DFT results

| Compound | Symmetry | System | Functional | Remark | Electron affinity (EA) [eV] | measured |
|---|---|---|---|---|---|---|
| wurtzite cadmium(II) sulfide(10-10) surface | P6_3mc | 10.9-Å-thick slab | vdW-DF2 | - | 4.70 | CdS (P63mc): electron affinity = 4.5 eV (n-type) |
| tetragonal GaAl4P5(100) surface | I-4m2 | 7.8-Å-thick slab | DFT-r2SCAN | - | 4.26 | - |
| orthorhombic SiGe(100) surface | Pmma | 4.0 Å thick hydrogen-passivated film | vdW-DF-cx | - | 2.85 | - |
| InGaNAs | - | film with its surfaces parallel to the (11-20) planes, around 7 Å in thickness, indices relative to the ordered structure's axes, outermost As exchanged for Sb | DFT-r2SCAN | - | 4.30 | - |
| SrS | - | (110) film, about 8 Å thick, with Ba for the outermost Sr | optB88-vdW | - | 1.86 | - |
| β-germanium(IV) nitride(0001) surface | - | 7.7-Å-thick slab | DFT-r2SCAN | - | 4.98 | - |
| Sb3GaS4Te2 | - | ultrathin sheet | DFT (LDA) | doubtful | 4.70 | - |
| HP3-silicon(IV) sulfide(110) surface | - | 13.3-Å-thick slab | PBE0@PBE | - | 3.63 | - |
| chromium trichloride | - | ultrathin sheet | DFT-r2SCAN | - | 4.64 | - |
| Al2Ga2TeSeS2 | - | ultrathin sheet | BLYP+D3(BJ) | doubtful | 3.72 | - |
| rutile (titania) | - | (100) face, 7.0-Å-thick slab | DFT (LDA) | - | 6.13 | TiO2 (rutile, P42/mnm): electron affinity = 4 eV (single crystal, derived from Au barrier height, assuming effective mass 9 m0, Au Schottky barrier) |
| monoclinic HfPtS4 | P2/m | ultrathin sheet, thickness of 3 layers | DFT (LDA) | doubtful: the cells may differ in a second way, such as a distortion that only some of them made, so their differences needn't come from the stated change | 5.45 | - |
| wurtzite aluminium nitride(11-20) surface | P6_3mc | 9.3-Å-thick slab | DFT-r2SCAN | - | 2.52 | AlN (wurtzite, P63mc): electron affinity = 1.9 eV (298 K) |
| tetragonal Ba2HfO4(001) surface | I4/mmm | 13.5-Å-thick slab | DFT-PBE | - | 0.95 | - |
| SnGeO4 | - | film with its surfaces parallel to the (001) planes, t_film ≈ 8 Å, surface ∥ parent {101}_tet | DFT-PBEsol | - | 6.32 | - |
| CdZnTe2 | Cm | (010) surface, 4.4 Å film | HSE06@PBE | - | 2.99 | - |
| rock-salt magnesium selenide(001) surface | - | 5.4-Å-thick slab | HSE06@PBE | - | 2.78 | - |
| ZrSiC2 | P63mc | (10-10) surface, 11.5 Å film | DFT-PBE | - | 2.55 | - |
| rock-salt lead(II) selenide(001) surface | Fm-3m | 18.6-Å-thick slab | DFT-r2SCAN | - | 3.52 | PbSe (Fm-3m): electron affinity = 4.2 eV |
| cubic sodium tetrathioantimonate(001) surface | I-43m | 7.1-Å-thick slab | DFT-PBEsol | - | 4.19 | - |
| rock-salt RbBr | Fm-3m | (110) surface, 9.7 Å film | DFT-r2SCAN | - | 1.22 | - |
| wurtzite cadmium(II) selenide(11-20) surface | - | 10.8-Å-thick slab | r2SCAN+D3(BJ) | - | 4.18 | CdSe (P63mc): electron affinity = 4.95 eV (approximate value) |
| Hf2Zr3S10 | - | Se_S (site 2 of 5) in a sheet, substitution level 1/20 | revPBE | - | 5.05 | - |
| monoclinic Ga2Al3Sb5(11-20) surface | Cm | 6.5-Å-thick slab | DFT-HSE06 | - | 4.60 | - |
| Sn2S3Se | Pm | sheet, 1 layer | DFT (LDA) | doubtful | 5.48 | - |
| MgCdZn2Te4 | Cm | (010) surface, 4.4 Å film | DFT-PBEsol | - | 3.13 | - |
| orthorhombic WMoSe4 | Pmma | ultrathin sheet, thickness of 3 layers | DFT-r2SCAN | - | 4.02 | - |
| WTeS | C2/m | sheet, 2 layers | PBE+D3(BJ) | - | 3.68 | - |
| rhombohedral Ga2CS(11-20) surface | R3m | 10.5-Å-thick slab | DFT-HSE06 | - | 3.63 | - |
| tetragonal Sr2HfZrO6(100) surface | I4/m | 11.5-Å-thick slab | DFT-r2SCAN | - | 1.76 | - |
| PbCdSeTe | R3m | (11-20) surface, 8.7 Å film | LAK | - | 3.25 | - |
| hexagonal zinc telluride(11-20) surface | P6_3mc | 6.4-Å-thick slab | DFT-PBEsol | - | 3.55 | ZnTe (F-43m): electron affinity = 3.5 eV (approximate value) |